First-principles data

Q: What does r2SCAN on r2SCAN+rVV10 geometries give for a surface Ir atom (bonded to 9 Ir, and to C of the adsorbate; 0.2 Å above the adsorbate-free surface's top heavy atom) beside intact adsorbed CoCp(CO)2 on bare Ir(111) (coverage 0.98 per nm²) (remark: partly dissociated, with a bond stretched by over 18%; at best metastable, as a reacted form is lower)?
A: The ground-state partial charge on Ir from Bader analysis is 0.03 e and the Ir Bader charge (core-hole state, incl. hole charge) is -0.12 e.